compound, system, theory, remark, result
polar Pca2₁ phase of ZrO2 with 6.25 cat.% Y and compensating vacancies on 1.56% of O sites, "biaxially strained (-2%) (111) film, single Zr30Y2O63 SQS, coherent polarization reversal, O-crossing path through Pbcm (cation planes traversed)", DFT (PBEsol), the same calculation in r2SCAN+rVV10 missed its lab check; real films switch at far lower fields, "Ec (intrinsic, max. path slope, forward) 14.1 MV/cm; backward intrinsic coercive field (maximum-slope estimate from the switching path) 13.3 MV/cm"
gas-phase dissociation AlH2(NEtMe2)⁺ → AlH(NEtMe2) + H⁺, -, ωB97M-V//ωB97X-D3(BJ), not checked against measurements, dissociation energy D_0 10.91 eV
"SiOCH, modeled as methylated amorphous SiO2 with 2.8 Si-CH3 and 1.4 OH per nm²", "reaction Ru(dmbd)(CO)3 → Ru(dmbd)(CO)2* + CO (Ru(dmbd)(CO)3 = tricarbonyl(2,3-dimethylbutadiene)ruthenium) at a full inhibitor layer of (dimethylamino)trimethylsilane (bound by SiMe3(NMe2) + H* → SiC3H9* + C2H7N; 0.7 per nm²), supercell area of 1.45 nm²", r2SCAN+rVV10, "not checked against measurements; from a constrained structure, not a true saddle; one patch of a glass that a learned potential made; the slab may have a lower form", "apparent activation energy relative to the separated reactants 1.28 eV; activation energy Ea referenced to the adsorbed state 1.89 eV; ΔE‡ shift of the TS level by the inhibitor (inhibited − uninhibited, best site on each) 0.35 eV"
low-density non-crystalline InGaZnO4 (mass density 5.24 g/cm³), "Ga atom (bonded to 4 O at 1.83 to 1.90 Å), non-defective cell, melt-quench realization 1", HSE06 on r2SCAN geometries, such values missed their lab check; a learned potential made the glass, ⁷¹Ga quadrupole coupling C_Q (eQV_zz/h) 14.7 MHz